Computed values

Within harmonic transition-state theory on rev-vdW-DF2, H₂O* → OH* + H* on Mo(110) already carrying 8.0 × 10¹⁴ O adatoms/cm² (A = 1.12 nm²) (remark: this method missed its lab check on clean surfaces' barriers; the barrier may be too high, as the path starts above the reactants' lowest state; any barrier to entering the layer is left out) is found to have a log₁₀ of the reaction probability per gas-surface collision at 300 °C, without blocking by the layer of -1.9.

the reaction chd* → cyclo[CH2CHCHCHCHCH]* + H* on Ru(0001) precovered with 9.8 O per nm² (1.02 nm² cell, chd: 1,3-cyclohexadiene) was studied in harmonic transition-state theory on RPBE//rev-vdW-DF2 (remark: any barrier to entering the layer is left out), where its log₁₀ of the reaction probability per gas-surface collision at 300 °C, without blocking by the layer equals -15.1.

Within harmonic transition-state theory on RPBE//rev-vdW-DF2, the reaction HCOOH* → CHOH* + O* on Rh(211) precovered with 1.7 hfac per nm² (1.78 nm² cell, hfac: hexafluoroacetylacetonate) (remark: the search may have missed a lower arrangement of the layer; any barrier to entering the layer is left out) is found to have a log₁₀ of the reaction probability per gas-surface collision at 300 °C, without blocking by the layer of -13.4.

the reaction MoCl5* → MoCl4* + Cl* on Si-terminated tetragonal MoSi2(112) precovered with 19.4 Mo per nm² (1.24 nm² cell) was studied in harmonic transition-state theory on optB88-vdW//rev-vdW-DF2 (remark: the same calculation in rev-vdW-DF2 missed its lab check on clean surfaces' barriers; the saddle has no imaginary mode on a rigid slab; may be too fast, as any rise to the separated fragments isn't counted; further bonds break past the saddle), where its reactive sticking coefficient at 300 °C (log10) equals 0.0.

Within harmonic transition-state theory on rev-vdW-DF2, the dissociation step *(CH₃)₂NNH₂ → *N(CH₃)₂ + *NH₂ on F/Ir(111) with 11.6 F atoms per nm² already on the surface (A = 1.03 nm²) (remark: this method missed its lab check on clean surfaces' barriers; any barrier to entering the layer is left out; may be too fast, as any rise to the separated fragments isn't counted) is found to have a log₁₀ of the reaction probability per gas-surface collision at 300 °C, without blocking by the layer of 0.0.

the reaction AlH3(N(CH3)3)* → AlH2(N(CH3)3)* + H* on Al-terminated RuAl(100) precovered with 14.9 Al per nm² (1.07 nm² cell) was studied in harmonic transition-state theory on RPBE//rev-vdW-DF2 (remark: the layer is metastable; may be too fast, as any rise to the separated fragments isn't counted), where its reactive sticking coefficient at 300 °C (log10) equals -4.9.

the reaction AlH3(N(CH3)3)* → AlH3* + N(CH3)3* on Al-terminated θ-CuAl2(001) precovered with 2.2 acac per nm² (1.83 nm² cell, acac: acetylacetonate) was studied in harmonic transition-state theory on optB88-vdW//rev-vdW-DF2 (remark: the same calculation in rev-vdW-DF2 missed its lab check on clean surfaces' barriers; the layer has a lower arrangement that the search missed; the surface itself rearranges; the layer rearranges into a higher form than its reference, and a lower one may exist; only an estimate, as no saddle converged; may be too fast, as any rise to the separated fragments isn't counted), where its log₁₀ of the reaction probability per gas-surface collision at 300 °C, without blocking by the layer equals -0.3.

Within harmonic transition-state theory on r2SCAN+rVV10//rev-vdW-DF2, the reaction AlI* → Al* + I* on Al/Ni-terminated NiAl(110) precovered with 3.2 I per nm² (A = 0.94 nm²) (remark: the same calculation in rev-vdW-DF2 missed its lab check on clean surfaces' barriers; the barrier may be too high, as the path starts above the reactants' lowest state; any barrier to entering the layer is left out; an earlier saddle may be higher) is found to have a log₁₀ of the reaction probability per gas-surface collision at 300 °C, without blocking by the layer of 0.0.

the reaction Ni(tmeda)Cl2* → Ni(CH3N(CH2)CH2CH2N(CH3)CH3)Cl2* + H* on Ni/Si-terminated NiSi(111) precovered with 2.6 Si per nm² (1.54 nm² cell, tmeda: tetramethylethylenediamine) was studied in harmonic transition-state theory on rev-vdW-DF2 (remark: this method missed its lab check on clean surfaces' barriers; may be too fast, as any rise to the separated fragments isn't counted), where its reactive sticking coefficient at 300 °C (log10) equals -2.9.

the reaction Si2Cl6* → SiCl2SiCl3* + Cl* on Ni-terminated δ-Ni2Si(100) (axes b < a < c) was studied in harmonic transition-state theory on RPBE//rev-vdW-DF2 (remark: the saddle is mainly another motion than the bond's breaking), where its reactive sticking coefficient at 300 °C (log10) equals -11.9.

Within harmonic transition-state theory on rev-vdW-DF2, the reaction AlH3(N(CH3)3)* → AlH3* + N(CH3)3* on Al/Sc-terminated Al3Sc(111) precovered with 10.3 Sc per nm² (A = 1.16 nm²) (remark: this method missed its lab check on clean surfaces' barriers; may be too fast, as any rise to the separated fragments isn't counted; further bonds break past the saddle) is found to have a reactive sticking coefficient at 300 °C (log10) of 0.0.

the reaction Co(CO)3(NO)* → Co(CO)3* + NO* on Co(0001) was studied in harmonic transition-state theory on optB88-vdW//rev-vdW-DF2 (remark: the same calculation in rev-vdW-DF2 missed its lab check on barriers; it probably has a faster way to split), where its reactive sticking coefficient at 300 °C (log10) equals 0.0.